{"formula": "CH3CH2CH2CH3 adsorbate on Ru/Si-terminated RuSi(110) in the CsCl structure", "xc": "RPBE//rev-vdW-DF2", "remark": "the same calculation in rev-vdW-DF2 missed its lab check", "E_ads (negative if bound) [eV]": 0.33, "formation energy with CH4(g) and H2(g) as reference states [eV]": 2.71}
{"formula": "4H-SiC(0001), with one H on each top Si atom, after adsorbing 1.0 O per nm²", "case": "simulation cell with a 0.98 nm² cross-section parallel to the surface", "xc": "r2SCAN+rVV10", "remark": "on the hexagonally stacked one of this polytype's two terraces; this method missed its lab check on level shifts", "vacuum-level shift ΔE_vac from the unmodified surface, with the slab-interior potential as reference [eV]": -0.10}
{"formula": "dipolar dissociation (DD) channel e⁻ + MoO2FCl → F⁻ + [MoO2Cl]⁺ + e⁻ (gas phase)", "xc": "r2SCAN-D4//ωB97X-D3(BJ)", "remark": "not checked against measurements", "reaction threshold energy from thermochemistry at 0 K [eV]": 11.67}
{"formula": "reaction RuO(cod)* → Ru(cod)* + O* on Ru(0001)", "case": "cod: 1,5-cyclooctadiene", "xc": "optB88-vdW//rev-vdW-DF2", "remark": "the same calculation in rev-vdW-DF2 missed its lab check", "reaction barrier measured from the adsorbed reactant [eV]": 0.28}
{"formula": "amorphous WO3 with 4.1 OH per nm² (a model of tungsten's native oxide)", "case": "reaction O-H* + MoO2Br2 → O-MoO2Br* + HBr, 1.46 nm² cell", "xc": "optB88-vdW//r2SCAN+rVV10", "remark": "r2SCAN+rVV10 missed its lab check on barriers; one patch of a glass that a learned potential made", "ETS − EIS, with the adsorbed state as initial state (IS) [eV]": 0.73, "ETS relative to the separated reactants [eV]": -0.10}
{"formula": "Pt(PF3) adsorbate on PtSi(011) with Si termination, indexed with axes b < a < c", "xc": "RPBE//rev-vdW-DF2", "remark": "the same calculation in rev-vdW-DF2 missed its lab check", "E_form using solid Pt and HF, PH3 and H2 gases as references [eV]": -2.38}
{"formula": "aqueous cleavage of the Sn-O bond of Sn(OH)3-OSn(OH)3 (a cluster model of SnO2) by oxalic acid", "case": "with 3 extra explicit water molecules and 1 M etchant, route where the new group first attaches to the metal", "xc": "ωB97M-V/SMD//B3LYP-D4", "remark": "this method missed its lab check; includes the metal's uptake of water; the metal may hold too few waters; forms with a further bridge, which can be much lower, were left out", "ΔG of INT3 vs. separated reactants (bond intact, new ligand other than H2O on the metal, 25 °C) [kJ/mol]": -154.5, "G(product complex) − G(separated reactants) at 25 °C [kJ/mol]": -108.0}
{"formula": "reaction cyclo[C(CH2CH3)CH2CH2CHCH]* → EtCpH* + H* on Ni-terminated δ-Ni2Si(100) (axes b < a < c)", "case": "EtCpH: 1-ethylcyclopentadiene", "xc": "harmonic transition-state theory on r2SCAN+rVV10//rev-vdW-DF2", "remark": "the same calculation in rev-vdW-DF2 missed its lab check on barriers", "log10 of the rate constant of the forward reaction in s⁻¹ at 200 °C": 11.9, "log10 of the rate constant of the forward reaction in s⁻¹ at 300 °C": 12.0, "log10 of the rate constant of the forward reaction in s⁻¹ at 400 °C": 12.1, "log10 of the reverse rate constant in s⁻¹ at 300 °C, per site at unit coverages": 8.7}